Formula; System; Theory; Remark; Result
rutile SnO2; erbium atom occupying a tin lattice site, charge -1, no free-carrier scattering, 1e20 defects/cm³; PBEsol (partly with r²SCAN force constants) + T-matrix and Boltzmann transport; the same calculation in r2SCAN missed its lab check on dopants that give free carriers; "mean phonon-defect scattering rate τ⁻¹ at 1.5 THz from the mass perturbation VM alone 0.20 ns⁻¹; mean phonon-defect scattering rate τ⁻¹ at 2 THz from the mass perturbation VM alone 0.97 ns⁻¹; mean phonon-defect scattering rate τ⁻¹ at 3 THz from the mass perturbation VM alone 14 ns⁻¹; mean phonon-defect scattering rate τ⁻¹ at 4 THz from the mass perturbation VM alone 8.8 ns⁻¹; mean phonon-defect scattering rate τ⁻¹ at 6 THz from the mass perturbation VM alone 5.9 ns⁻¹; mean phonon-defect scattering rate τ⁻¹ at 8 THz from the mass perturbation VM alone 11 ns⁻¹"
gas-phase dissociative electron attachment e⁻ + Zn(NEtMe)2 → Zn(NEtMe)⁻ + NEtMe; -; r²SCAN-D4//ωB97X-D3(BJ); not checked against measurements; thermodynamic energy threshold E_thr at 0 K 1.52 eV
non-crystalline InGaZnO₄; "H atom (neighbours Ga at 1.59 Å (which has 3 O), Zn at 2.18 Å (4 O); nearest O at 2.60 and 2.64 Å) at an O vacancy holding two H (charge 0; as two H on metals; the missing O was bonded to 1 In, 1 Ga and 1 Zn; nearest metals Ga at 1.9 Å, Zn at 2.3 Å, In at 2.5 Å, Ga at 2.8 Å and Ga at 3.1 Å)"; HSE06 on r²SCAN geometries; "such values missed their lab check, which had only other elements; a learned potential made the glass; includes a lasting rearrangement of the glass"; "²H quadrupole coupling C_Q (eQV_zz/h) 0.069 MHz; electric field gradient asymmetry parameter 0.17"
WO₃(001) (monoclinic, clean surface); ordered monolayer of the phosphonic acid C4H11O3P (R-PO(OH)2 → RPO3H* + H*, R = butyl, H* on a surface anion), 3.69 molecules per nm², 2 per cell; BEEF-vdW on rev-vdW-DF2 geometries; "this kind of calculation missed its lab check; such changes were mostly too negative; protons moved, so the layer isn't quite the equation's product"; work function change upon coating (vacuum level shift, no band bending) -1.86 eV
aqueous [Zn(C3H6NO2)(H2O)4]⁺; "octahedral, singlet, ligand bound by 1 amine N and 1 carboxyl O; ligand, in any protonation state: L-alaninate"; B3LYP-D4/C-PCM with no outer waters; -; highest normal-mode frequency (harmonic) 3830 cm⁻¹
β-Si₃N₄; Ge-for-N substitution (Ge_N), charge +2, spin 1/2, on the N site with 3 Si at a mean 1.73 Å, about C1 symmetry, nucleus: Ge with 1 N at 2.07 Å and 3 Si at 2.23 to 2.35 Å, part of the defect and with the most spin; PBEsol on HSE06 geometries; this charge is never the stable one; "⁷³Ge NQCC (eQV_zz/h) 155 MHz; Voronoi spin population of the atom 0.301 electrons"
oxidation of the Ge-H bond in the SiGe cluster model Ge(SiH₃)₂F-H by aqueous peracetic acid; 3 further explicit waters, etchant at 1 mol/L, multistep oxidation; ωB97M-V/SMD//B3LYP-D4; "this method missed its lab check; B3LYP-D4 and ωB97M-V disagree, so the saddle may be misplaced; probably too high, as this functional overestimates saddles with a long O-O bond; ωB97M-V's barriers for Ge and SiGe are far above those from measured etch rates"; "gas-phase electronic contribution to ΔG‡ at 25 °C 74.0 kJ mol⁻¹; ΔΔG‡_solv (continuum model, 25 °C) 2.7 kJ mol⁻¹; zero-point energy contribution to the Gibbs free energy of activation at 25 °C -1.9 kJ mol⁻¹; thermal enthalpy component of the free energy barrier at 25 °C 2.4 kJ mol⁻¹; −TΔS‡ at 25 °C 48.4 kJ mol⁻¹"
amorphous In-Ga-Zn oxide (In:Ga:Zn = 1:2:1); "O atom (neighbours Ga at 1.91 Å (which has 3 O), Zn at 1.94 Å (4 O), Zn at 1.99 Å (4 O), In at 2.31 Å (6 O); 2.91 Å from the defect) at an O vacancy (charge +1; the missing O was bonded to 2 In and 1 Ga; nearest metals Ga at 1.9 Å, In at 2.2 Å, In at 2.3 Å, Zn at 2.9 Å and In at 3.7 Å)"; DFT (r2SCAN); "a learned potential made the glass; this form is never the stable one in HSE06"; "s contribution to the local spin moment in the PAW sphere 0.006 electrons; p-orbital spin population in the atom's PAW sphere 0.052 electrons"